* the reaction MoCp(CO)2(NO)(g) + 4/9 (CH3)2NNH2(g) → Mo(s) + 5/6 CpH(g) + 4/9 CH3NCH2(g) + 3/2 CO2(g) + 4/3 HCN(g) + 1/18 N2(g): r2SCAN+rVV10//rev-vdW-DF2 (remark: this method missed its lab check, putting depositions too far uphill) electronic reaction energy ΔE_r 0.46 eV, reaction free energy at 200 °C with each gas at 1 bar -1.57 eV, reaction free energy at 300 °C with each gas at 1 bar -1.96 eV, reaction free energy at 400 °C with each gas at 1 bar -2.34 eV
* the reaction Rh(EtCp)(cod)(g) + 15/2 N2H4(g) → Rh(s) + 15 HCN(g) + 18 H2(g), cod: 1,5-cyclooctadiene: optB88-vdW//rev-vdW-DF2 (remark: this method missed its lab check, putting depositions too far uphill) electronic reaction energy ΔE_r 17.34 eV, reaction free energy at 200 °C with each gas at 1 bar -4.25 eV, reaction free energy at 300 °C with each gas at 1 bar -7.72 eV, reaction free energy at 400 °C with each gas at 1 bar -11.25 eV
* the reaction Ru(PF3)5(g) + 15 H2O(g) → Ru(s) + 15/2 O2(g) + 5 PH3(g) + 15 HF(g): r2SCAN+rVV10//rev-vdW-DF2 (remark: this method missed its lab check, putting depositions too far uphill) electronic reaction energy ΔE_r 47.76 eV, reaction free energy at 200 °C with each gas at 1 bar 37.78 eV, reaction free energy at 300 °C with each gas at 1 bar 36.09 eV, reaction free energy at 400 °C with each gas at 1 bar 34.40 eV
* reaction NiCp(NO)(g) + 5 SiH2Cl2(g) → NiSi2(s) + CpH(g) + 3 SiCl2(g) + 4 HCl(g) + NH3(g) + H2O(g): rev-vdW-DF2 (remark: this method missed its lab check, putting depositions too far uphill) electronic reaction energy ΔE_r 2.73 eV, reaction free energy at 200 °C with each gas at 1 bar 0.22 eV, reaction free energy at 300 °C with each gas at 1 bar -0.34 eV, reaction free energy at 400 °C with each gas at 1 bar -0.89 eV
* reaction NbCl5(g) + 2 SiCl4(g) + 13/2 H2(g) → NbSi2(s) + 13 HCl(g): r2SCAN+rVV10//rev-vdW-DF2 (remark: this method missed its lab check, putting depositions too far uphill) electronic reaction energy ΔE_r 8.34 eV, reaction free energy at 200 °C with each gas at 1 bar 5.73 eV, reaction free energy at 300 °C with each gas at 1 bar 5.18 eV, reaction free energy at 400 °C with each gas at 1 bar 4.64 eV
* net reaction Mo(C₆H₆)₂(g) + 2SiHCl₃(g) + 2H₂(g) = MoSi₂(s) + 2C₆H₆(g) + 6HCl(g): rev-vdW-DF2 (remark: this method missed its lab check, putting depositions too far uphill) electronic reaction energy ΔE_r 1.53 eV, reaction free energy at 200 °C with each gas at 1 bar -0.53 eV, reaction free energy at 300 °C with each gas at 1 bar -0.95 eV, reaction free energy at 400 °C with each gas at 1 bar -1.37 eV
* reaction 2 Al(CH3CH(CH2)CH3)3(g) + 1/2 [RhCl(PF3)2]2(g) → RhAl(s) + Al(CH3CH(CH2)CH3)2Cl(g) + 4 CH3C(CH2)CH3(g) + 2 PF3(g) + 2 H2(g): rev-vdW-DF2 (remark: this method missed its lab check, putting depositions too far uphill) electronic reaction energy ΔE_r 0.49 eV, reaction free energy at 200 °C with each gas at 1 bar -4.94 eV, reaction free energy at 300 °C with each gas at 1 bar -5.92 eV, reaction free energy at 400 °C with each gas at 1 bar -6.90 eV
* the reaction 3 IrF6(g) + 35/4 SiH4(g) → Ir3Si5(s) + 15/4 SiF4(g) + 16 H2(g) + 3 HF(g): rev-vdW-DF2 (remark: this method missed its lab check, putting depositions too far uphill) electronic reaction energy ΔE_r -43.09 eV, reaction free energy at 200 °C with each gas at 1 bar -48.86 eV, reaction free energy at 300 °C with each gas at 1 bar -50.00 eV, reaction free energy at 400 °C with each gas at 1 bar -51.18 eV
* reaction 3 Al3Ti(s) + AlH3(N(CH3)3)(g) → AlN(s) + 3 TiC(s) + 9 Al(s) + 6 H2(g): r2SCAN+rVV10//rev-vdW-DF2 (remark: this method missed its lab check, putting depositions too far uphill) electronic reaction energy ΔE_r -2.65 eV, reaction free energy at 200 °C with each gas at 1 bar -6.51 eV, reaction free energy at 300 °C with each gas at 1 bar -7.09 eV, reaction free energy at 400 °C with each gas at 1 bar -7.68 eV
* the reaction Al(N(CH3)2)3(g) + Ir(CH2CHCH2)(CO)3(g) → IrAl(s) + 3 CH3NCH2(g) + 3/2 C2H4(g) + 3 CO(g) + H2(g): r2SCAN+rVV10//rev-vdW-DF2 (remark: this method missed its lab check, putting depositions too far uphill) electronic reaction energy ΔE_r 4.95 eV, reaction free energy at 200 °C with each gas at 1 bar -0.27 eV, reaction free energy at 300 °C with each gas at 1 bar -1.23 eV, reaction free energy at 400 °C with each gas at 1 bar -2.17 eV
* reaction Ir(acac)3(g) + 9/8 AlH3(N(CH3)3)(g) → Ir(s) + 9/8 AlH2(acac)(g) + 15/4 CH3CHO(g) + 33/16 C2H4(g) + 9/8 HCN(g), acac: acetylacetonate: optB88-vdW//rev-vdW-DF2 (remark: this method missed its lab check, putting depositions too far uphill) electronic reaction energy ΔE_r 2.60 eV, reaction free energy at 200 °C with each gas at 1 bar -2.95 eV, reaction free energy at 300 °C with each gas at 1 bar -3.99 eV, reaction free energy at 400 °C with each gas at 1 bar -5.02 eV
* reaction 86 TiAl(s) + [Al(N(CH3)2)3]2(g) → 44 TiAl2(s) + 6 Ti2N(s) + 18 TiH2(s) + 12 TiC(s): rev-vdW-DF2 (remark: this method missed its lab check, putting depositions too far uphill) electronic reaction energy ΔE_r -54.39 eV, reaction free energy at 200 °C with each gas at 1 bar -52.74 eV, reaction free energy at 300 °C with each gas at 1 bar -51.76 eV, reaction free energy at 400 °C with each gas at 1 bar -50.84 eV